Simulation summary

## gas-phase abstraction Ir(EtCp)(CO)2 + H → Ir(cyclo[C(CH2CH2)CHCHCHCH])(CO)2 + H2
transition-state theory with Eckart tunneling on r2SCAN-D4//ωB97X-D3(BJ) results
remark: not checked against measurements
log10 of the bimolecular rate constant in cm³/(molecule·s) at 100 °C (high-pressure limit): -12.3
log10 of the bimolecular rate constant in cm³/(molecule·s) at 200 °C (high-pressure limit): -12.0
log10 of the bimolecular rate constant in cm³/(molecule·s) at 300 °C (high-pressure limit): -11.8
log10 of the bimolecular rate constant in cm³/(molecule·s) at 400 °C (high-pressure limit): -11.6